Simulation summary

DFT (r2SCAN) gives YScAl2N4 (space group C2/m, monoclinic) (+4.5% biaxial strain parallel to (001)) a cell volume per atom of 11.2 A^3/atom.